Computed values

| crystal | case | theory | remark | log10 of the rate constant of desorption of the gaseous product in s⁻¹ (250 °C) | log10 of the reaction probability per collision (250 °C) |
|---|---|---|---|---|---|
| amorphous SiO₂ surface bearing 4.1 OH groups per nm² | reaction [C4H10O2Si]H* + HfCl4 → [C4H10O2Si]HfCl3* + HCl at a full inhibitor layer of butyltrihydroxysilane (bound by Si(nBu)(OH)3 + H* → SiC4H11O2* + H2O; 2.8 per nm²), supercell area 1.45 nm², p_gas = 10 Pa | transition-state theory on r2SCAN+rVV10 | not checked against measurements; one patch of a glass that a learned potential made; the slab has a lower form; with estimated vibrations | 12.7 | 0.0 |
| NH₂/NH-terminated amorphous Si₃N₄ (4.3 NH₂/nm², 4.3 NH/nm²) | reaction [C2H3O2]* + HfCp2Cl2 → Cl* + [C2H3O2]Hf(C5H5)2Cl (HfCp2Cl2 = dichlorobis(cyclopentadienyl)hafnium) at a full inhibitor layer of acetic acid (bound by AcOH + NH2* → C2H3O2* + NH3; 4.3 per nm²), less one molecule per cell,, supercell area 1.16 nm², p_gas = 10 Pa | transition-state theory on r2SCAN+rVV10 | not checked against measurements; its edge-sharing tetrahedra may be unusually reactive; one patch of a glass that a learned potential made; the slab has a lower form; with estimated vibrations | 12.5 | -22.4 |